When the reaction Co(CO)3(NO)* → Co(CO)3* + NO* on Co/Si-terminated CoSi(100) precovered with 13.7 Si per nm² (1.17 nm² cell) is calculated with rev-vdW-DF2 (remark: the surface itself rearranges), the Co-N bond length in the transition state (breaking bond) is 2.40 Å, the magnitude of the imaginary frequency at the transition state in the rigid-slab approximation is 268 cm⁻¹, the net Bader charge on the adsorbate in the activated complex is -2.46 e and the zero-point energy contribution to the forward activation barrier is -0.02 eV.